Simulation summary

Task: estimate the rVV10 result for Cd2ZnSeTe2 (space group I-4m2).
Answer: hole mass (harmonic mean over directions) 0.097 m_e